First-principles data

| crystal | space group | case | theory | formation energy from the elements [eV per atom] |
|---|---|---|---|---|
| rhombohedral nickel manganese oxide Ni2Mn3O8 | R-3m | - | r2SCAN+U | -1.63 |
| orthorhombic rubidium silver hafnium selenide RbAgHfSe3 | Cmcm | - | r2SCAN+rVV10 | -1.20 |
| orthorhombic gallium orthotantalate | Cmmm | spin-restricted | DFT-r2SCAN | -2.66 |
| tetragonal cadmium beryllium telluride CdBeTe2 | P-4m2 | - | r2SCAN+rVV10 | -0.43 |